First-principles data

According to transition-state theory on optB88-vdW//r2SCAN+rVV10 (no better than guessing on published processes), the initial uptake of MoCl5 after the inhibitor pyridine (100 Pa; a layer with a one-molecule gap in each cell wherever it stays) on bare Mo(110) versus amorphous HfO2 with 6.7 OH per nm² (precursor at 10 Pa) (remark: r2SCAN+rVV10 missed its lab check on sticking probabilities; first steps on ideal surfaces, not a film's selectivity; one patch of a glass that a learned potential made; the limits are for a further step that takes 1 s or no time; this approach missed its lab check on selectivity; uptake on HfO2 may be too high; uptake on Mo(110) may be too high) has a lower limit of log10 of the uptake rate on Mo(110) over that on HfO2 (550 °C) of -2.6 and a upper limit of log10 of the uptake rate on Mo(110) over that on HfO2 (550 °C) of 0.0.